Computed values

Compound; Space group; System; Method; Remark; Isotropic hyperfine coupling constant of ¹⁷⁷Hf [MHz]; b(¹⁷⁷Hf) in A∥ = a + 2b [MHz]
ferroelectric orthorhombic hafnium(IV) oxide; -; substitutional C on the O site, charge +1, spin 1/2, on the O site with 4 Hf at a mean 2.18 Å, about C1 symmetry, nucleus: Hf with 6 O at 2.02 to 2.35 Å and 1 C at 2.51 Å, 2.51 Å from the atom with the most spin; DFT-HSE06; "the electron may be partly the host's own; the isotropic part lacks core polarization"; 28.9; 6.93
hafnium(IV) silicate; I4_1/amd; H interstitial defect next to an O-site vacancy, charge -2, spin 1/2, about C1 symmetry, nucleus: Hf with 1 H at 1.86 Å and 6 O at 2.20 to 2.64 Å, with the most spin; r2SCAN on HSE06 geometries; "hardly checked against measurements for such a metal; the orbital term is left out, and may be large; the isotropic part lacks core polarization"; -38.0; -7.82